First-principles data

Task: estimate the HSE06 hybrid DFT result for V_O near the SiO₂/GaN(1-100) interface (2.3 Å into the amorphous SiO2 from interface 1, at a site bonded to 2 Si) (remark: one site in one model; this method missed its lab check).
Answer: Et − Ev (+2/0), GaN 1.41 eV, Ec − E(+2/0), GaN 1.80 eV, (+2/0) charge transition level above the a-SiO₂ VBM 2.38 eV and CTL (+2/0) depth below the a-SiO₂ CBM 5.09 eV

Q: What does r2SCAN meta-GGA give for Ga vacancy (V_Ga) near the heterojunction of pseudomorphic Al₀.₅Ga₀.₅N with GaN(0001) (1.6 Å into the Al0.5Ga0.5N from interface 1, the Ga face, (0001), of GaN against Al0.5Ga0.5N, at a site bonded to 4 N) (remark: one site in one model; one charge is only metastable; a broken-symmetry spin state; the same calculation in HSE06 missed its lab check)?
A: The Et − Ev (+1/0), GaN is -0.04 eV.

Task: estimate the HSE06 hybrid DFT result for Ga vacancy (V_Ga) near the heterojunction of pseudomorphic Al₀.₂₅Ga₀.₇₅N with GaN(0001) (3.5 Å into the Al0.25Ga0.75N from interface 2, the N face, (000-1), of GaN against Al0.25Ga0.75N, at a site bonded to 4 N) (remark: one site in one model; the defect moves or rebonds away from this site; includes a wider rearrangement of the stack; this method missed its lab check).
Answer: Et − Ev (+4/+3), GaN 0.00 eV, Ec − E(+4/+3), GaN 3.21 eV, Et − Ev (+4/+3), Al₀.₂₅Ga₀.₇₅N 0.25 eV, Ec − E(+4/+3), Al₀.₂₅Ga₀.₇₅N 3.47 eV, Et − Ev (+3/0), GaN 0.69 eV and Ec − E(+3/0), GaN 2.52 eV

Task: estimate the HISS result for a vacant N site near the interface of Si₃N₄ on both polar faces of GaN (6.0 Å into the GaN from interface 2, the N face, (000-1), of GaN against Si3N4) (remark: one site in one model; a metastable level in HSE06; the same calculation in HSE06 missed its lab check).
Answer: Et − Ev (+3/+2), GaN 0.73 eV and Et − Ev (+2/+1), GaN 0.70 eV

Task: estimate the HSE06 hybrid DFT result for interstitial O near the interface of Al2SiO5 on GaN(0001) (3.1 Å into the amorphous Al2SiO5 from interface 2, the N face, (000-1), of GaN against Al2SiO5, bonded to 1 Al + 1 O at charge +1, bonded to 1 Al + 1 Si at charge -2) (remark: one site in one model; a metastable level; includes a wider rearrangement of the stack; the defect moves or rebonds away from this site; this method missed its lab check).
Answer: Et − Ev (-1/-2), GaN 1.69 eV, Ec − E(-1/-2), GaN 1.52 eV, (-1/-2) charge transition level above the a-Al₂SiO₅ VBM 2.59 eV and CTL (-1/-2) depth below the a-Al₂SiO₅ CBM 3.13 eV

Q: What does HISS give for Mg on Ga's site near the interface of Al2O3 on GaN(0001) (3.5 Å into the GaN from interface 1, the Ga face, (0001), of GaN against Al2O3) (remark: one site in one model; a metastable level in HSE06; involves a charge at which the stack's own anions bond to each other; the same calculation in HSE06 missed its lab check)?
A: The Et − Ev (+1/0), GaN is 1.00 eV.